HfSn2TiO8 [C2/m] by DFT-PBEsol (remark: without LO-TO splitting) → highest optical phonon frequency at Γ 762 cm⁻¹
HfZrTi2O8 [Cmm2] by DFT-r2SCAN (remark: without LO-TO splitting) → highest optical phonon frequency at Γ 803 cm⁻¹